First-principles data

Calculations on Mg_5 on clean rutile TiO2(110) (lowest-energy isomer identified, without surface reaction) with rev-vdW-DF2 (remark: the same calculation in r2SCAN+rVV10 missed its lab check; a larger cell may hold a lower, longer shape; depends on the slab's thickness) yield an energy per atom to break the cluster up completely into isolated adatoms on the surface of -0.30 eV, a detachment energy of one atom to an isolated adatom of -0.67 eV, an energy per atom above the bulk-metal reference of -0.50 eV, a per-atom atomization energy of the supported cluster, to free atoms and the bare surface of 1.87 eV and an energy to split into supported clusters of 3 and 2 atoms of -1.23 eV.
Calculations on Rh_2 on clean Ge(100)-p(2×2) with buckled dimers (most stable isomer identified, with any surface reaction) with r2SCAN+rVV10 (remark: this method missed its lab check; an atom lies within the surface; the lowest form lies wholly beneath the top layer; it reacts with the surface, and a lower structure may well be missing) yield an energy per atom to break the cluster up completely into isolated adatoms on the surface of -0.33 eV and an energy per atom above the bulk-metal reference of 0.07 eV.
Calculations on a 4-atom Sn cluster on θ-TaN(0001), with a full layer of NH in the places of the next N (lowest form found, unreacted with the surface) with r2SCAN+rVV10 (remark: this method missed its lab check; the program warned about an electronic state; the slab's magnetism may be an artefact; an idealized termination) yield an energy per atom to break the cluster up completely into isolated adatoms on the surface of -0.26 eV, a detachment energy of one atom to an isolated adatom of 0.59 eV, a per-atom atomization energy of the supported cluster, to free atoms and the bare surface of 2.58 eV and an energy to split into supported clusters of 2 and 2 atoms of 0.98 eV.
With r2SCAN+rVV10, we obtain for a 2-atom Co cluster on clean cubic bixbyite (Ia-3) In2O3(111) (most stable isomer identified, with any surface reaction) (remark: this method missed its lab check; it reacts with the surface, and a lower structure may well be missing) an energy per atom to break the cluster up completely into isolated adatoms on the surface of 0.09 eV and a per-atom atomization energy of the supported cluster, to free atoms and the bare surface of 3.51 eV.